First-principles data

According to LDA, orthorhombic InYO3 in #62 (remark: doubtful: it includes the strain energy of another functional's geometry) has an E_f of -2.83 eV/atom.

According to SG4, orthorhombic SrCsI3 in #63 (remark: doubtful: it includes the strain energy of another functional's geometry) has an E_f of -1.73 eV/atom.

According to PBEsol, rhombohedral TaCu3Se3Te in #160 has an E_f of -0.41 eV/atom.

At the r²SCAN-L level, Hf4CN3 in P-3m1 shows an E_f of -1.62 eV/atom.